DFT results

Compound & Space group & Functional & Remark & Incompressibility [GPa] \\
\hline
C2 Nb1 Ta1 & P4/mmm, #123 & DFT-PBEsol & - & 334 \\
Si5 Sn3 & P$\bar{4}$3m, #215 & PET-OMat-S (machine-learned potential) & - & 61 \\
Co3 Fe1 Ti4 & Im$\bar{3}$m, #229 & EAM (force field) & - & 133 \\
Fe1 Mn3 & Pm$\bar{3}$m, #221 & DFT (LDA) & - & 338 \\
AsVO4 & Cmcm & SevenNet-0 (machine-learned potential) & - & 78 \\
Ga5 In1 Se6 & Cm, #8 & PET-OMat-S+D3(BJ) (machine-learned potential) & - & 30 \\
Li2CoTiO4 & C2/m & DFT-PBE & - & 117 \\
C2 Zr3 & R$\bar{3}$c, #167 & SevenNet-l3i5 (machine-learned potential) & - & 185 \\
Co1 Fe3 Ni1 Pd1 & Amm2, #38 & SevenNet-l3i5 (machine-learned potential) & - & 179 \\
Ge2 O8 Sn1 Zr1 & C222, #21 & MACE-MPA-0 (machine-learned potential) & - & 152 \\
In4 Mg1 O8 Zn1 & F$\bar{4}$3m, #216 & MACE-MPA-0 (machine-learned potential) & - & 130 \\
Al1 In2 N1 P2 & P3m1, #156 & DFT-PBEsol & - & 86 \\
N2 Nb1 Ta1 & Pmc2$_1$, #26 & PET-OMAD-S (machine-learned potential) & - & 232 \\
Al4 As2 P1 Sb1 & P$\bar{4}$2m, #111 & DFT-PBE & - & 65 \\
Mo1 N2 Zr1 & P$\bar{6}$m2, #187 & PET-OMat-S (machine-learned potential) & - & 265 \\
Mo1 Ni1 & P4/nmm, #129 & EAM (force field) & doubtful: it relaxed to a cell whose proportions differ from the given one's by over 8% & 155 \\
ZrTiSi2 & Pmn21 & PET-MAD-S 1.6 (machine-learned potential) & - & 132 \\
F7 H1 Mg2 Zn2 & Cm, #8 & PET-MAD-S 1.6 (machine-learned potential) & - & 92 \\
As3 Ga4 N1 & P$\bar{4}$3m, #215 & PET-OMAD-S (machine-learned potential) & - & 82 \\
Ir1 O4 Ti1 & Cmmm, #65 & DFT-PBE & - & 241 \\
Ag1 Cu2 Ni1 & I$\bar{4}$m2, #119 & DFT-PBEsol & - & 166 \\
Cd4 Se5 Zn1 & I$\bar{4}$m2, #119 & SevenNet-0 (machine-learned potential) & - & 47 \\
Al1 B4 Si1 Ta6 & C2/m, #12 & PET-MAD-S 1.6 (machine-learned potential) & - & 188 \\
Na2 Nb1 O6 Ta1 & R3, #146 & SevenNet-0 (machine-learned potential) & - & 111 \\
Ge1 Pd6 Si2 & P$\bar{6}$, #174 & PET-OMat-S (machine-learned potential) & - & 165 \\
Ga1 In3 Sb4 & P$\bar{4}$3m, #215 & DFT-PBEsol & - & 46 \\
C2 Hf1 Ti1 & C2/m, #12 & SevenNet-0 (machine-learned potential) & - & 252 \\
Cl2 Hf1 N2 Ti1 & P2$_1$/m, #11 & PBE+D3(BJ) & - & 45 \\
Ag4 S4 Ti1 & I$\bar{4}$2m, #121 & PET-MAD-S 1.6 (machine-learned potential) & - & 45 \\
Ag1 Au1 & P4/mmm, #123 & RPBE & - & 97 \\
Au1 Co1 Ge2 & Pmn2$_1$, #31 & MACE-MPA-0 (machine-learned potential) & - & 96 \\
Mo1 S2 Se2 W1 & Pm, #6 & GFN1-xTB (tight binding) & doubtful: it relaxed to a cell whose proportions differ from the given one's by over 8% & 54 \\